DFT results

bare Mo(110) versus amorphous SiO2 with 4.1 OH per nm², initial uptake of bis(cyclopentadienyl)dihydridomolybdenum with no inhibitor, precursor at 10 Pa by transition-state theory on optB88-vdW//r²SCAN+rVV10 (no better than guessing on published processes) (remark: r2SCAN+rVV10 missed its lab check on sticking probabilities; first steps on ideal surfaces, not a film's selectivity; one patch of a glass that a learned potential made; the limits are for a further step that takes 1 s or no time; the slab has a lower form; this approach missed its lab check on selectivity; uptake on Mo(110) may be too high; uptake on SiO2 may be too high) -> lower bound on log10 of the ratio of uptake rates, Mo(110) to SiO2, at 150 °C 0.0, lower bound on log10 of the ratio of uptake rates, Mo(110) to SiO2, at 250 °C 1.1, upper bound on log10 of the uptake-rate ratio, Mo(110) to SiO2, at 150 °C 2.9, upper bound on log10 of the uptake-rate ratio, Mo(110) to SiO2, at 250 °C 3.2